Simulation summary

Y3Mn2Ge7 (P2/m), neutral Y-on-Mn antisite, 24-atom cell, from the pure elements | PET-OMat-S (machine-learned potential) | E_form 1.57 eV
Co1 V3 (Pm3̄n, no. 223), substitutional lead impurity at the vanadium site, 1 out of 24 | LDA | density of electronic states g(E) within roughly 0.4 eV on either side of the Fermi level 1.071 states/eV per atom
Ta₂GaC MAX phase (P6₃/mmc, no. 194), substitutional lutetium impurity at the tantalum site, 1 out of 16 | r2SCAN | length of lattice vector a 3.122 angstrom | length of lattice vector c 13.61 angstrom | average distance from the impurity site to the 3 nearest atoms 2.313 angstrom | change in cell volume per atom 1.335 %
Al15 Ge1 In8 P24 (R3, no. 146) | rev-vdW-DF2 (remark: doubtful) | largest local magnetic moment (spin contribution) 0.034 Bohr magnetons
F6 Na1 Re1 (110) (Fm3̄m, no. 225), slab thickness = 8.9 Å | r2SCAN | EA 5.97 eV
Cl1 Cs2 N3 (P4/mbm, no. 127) | r2SCAN | m_e* 0.74 m0
Cu2 S3 Sn1 (100) (Cmc2₁, no. 36), slab thickness = 11.4 Å | r2SCAN | γ_surf 0.28 J/m^2
Cu1 F3 (C2/m, no. 12), sheet, layer number N = 1 | r2SCAN+D4 | cleavage energy E_cl 0.19 J/m^2
Ag2 Al1 Ti1, (110) film, ≈8-Å-thick layer | HSE06 | WF 4.20 eV
NiCu3Al (R3m) | EAM (force field) | G_H 29.08 GPa | Young's modulus (Voigt–Reuss–Hill average) 78.34 GPa | elastic modulus C11 136.3 GPa | elastic modulus C12 62.75 GPa | elastic modulus C13 48.42 GPa | elastic modulus C33 178.1 GPa
K1 O2 Sc1 (P6₃/mmc, no. 194) | r2SCAN+D3(BJ) | theoretical electronic band gap 4.31 eV
La1 Pt2 Sc1 Zn1 (100) (I4̄m2, no. 119), slab thickness = 8.1 Å | r2SCAN+rVV10 | density of electronic states g(E) within roughly 0.2 eV on either side of the Fermi level 0.728 states/eV per atom
N4 Nb1 Ta2 V1 (112̄0) (P6̄m2, no. 187), slab thickness = 4.3 Å | SevenNet-0 (machine-learned potential) | γ_surf 1.99 J/m^2
RuPt2Ni2Al5 (P4mm), (110) surface, 6.4 Å film | HSE06 (remark: doubtful) | density of electronic states g(E) within roughly 0.2 eV on either side of the Fermi level 0.323 states/eV per atom
CuAl5 (Pmmm), (110) surface, 11.2 Å film | HSE06 | theoretical electronic band gap 0.00 eV
ordered Sn₀.₁₈₇₅Ge₀.₇₅Si₀.₀₆₂₅ (P3m1, no. 156), neutral fluorine interstitial, pure-element reservoirs, 48-atom supercell | HSE06 (remark: doubtful: it includes the strain energy of another functional's geometry) | E_form -2.24 eV